At the PBE+D3(BJ) level, Ag3Li2Cd intermetallic (space group P-3m1) (remark: doubtful: it includes the strain energy of another functional's geometry) shows an alloy formation enthalpy from the Pm-3m parent compounds AgCd and AgLi of -25.46 meV atom⁻¹.